DFT results

Formula	Symmetry	Case	Functional	Remark	Result
Sr<sub>2</sub>La<sub>2</sub>Sc<sub>2</sub>O<sub>7</sub>S	Cmmm, No. 65	(110) slab	r2SCAN meta-GGA	-	surface energy 0.90 J/m²
Hf3NiPt2AlSnSb	Imm2	-	HSE06 hybrid DFT	-	theoretical least direct gap 1.04 eV; theoretical band gap with spin-orbit coupling 0.78 eV
Ba<sub>4</sub>Pm<sub>2</sub>Cu<sub>5</sub>TaO<sub>14</sub>	P4/mbm, No. 127	-	r2SCAN meta-GGA	4f moments left out	largest atomic moment 0.50 μB; magnetisation 0.00 T; size of the spin polarisation at Fermi level 0.00 %; lead of parallel spins over the best other order -64 meV per magnetic atom
NdOsGeSi<sub>2</sub>	I4mm, No. 107	(101) slab	r2SCAN meta-GGA	-	surface energy 1.48 J/m²
Mg-Rh-Ir-Cu compound Mg<sub>14</sub>Rh<sub>6</sub>IrCu<sub>21</sub>	P-1, No. 2	-	r2SCAN meta-GGA	-	density 6.79 g/cm³; energy above competing phases 23 meV/atom; cohesive energy 3.67 eV/atom; states at Fermi level 0.45 per eV per atom
Ho3Ga8	Immm	(110) surface	r2SCAN meta-GGA	-	surface energy 0.94 J/m²
CdAl<sub>2</sub>GeAs<sub>4</sub>	I-42m, No. 121	-	r2SCAN meta-GGA	-	volume 23.9 Å³ per atom
KTh<sub>2</sub>S<sub>4</sub> (potassium thorium sulfide)	P2<sub>1</sub>/m, No. 11	-	r2SCAN meta-GGA	the magnetic order is undecided	largest atomic moment 0.16 μB; magnetisation 0.05 T; size of the spin polarisation at Fermi level 77 %
Zn11I2O18	P-3	(0001) surface	r2SCAN meta-GGA	-	surface energy 0.40 J/m²
HgCd<sub>3</sub>Cl<sub>4</sub>F<sub>4</sub>	P-3m1, No. 164	-	HSE06+D3	-	formation energy -1.67 eV per atom
MoGaAl	Cmcm	-	r2SCAN+rVV10	-	formation energy -0.25 eV per atom
Ga<sub>2</sub>SbS<sub>2</sub>	P-3, No. 147	-	r2SCAN+D4	-	volume 25.8 Å³ per atom